DFT results

HSE predicts that neutral Va_V (site 1 of 7) in V13Pd3 intermetallic [#38] (supercell of 32 atoms, under vanadium-rich conditions) (remark: doubtful: it includes the strain energy of another functional's geometry) has a formation energy of 3.02 eV.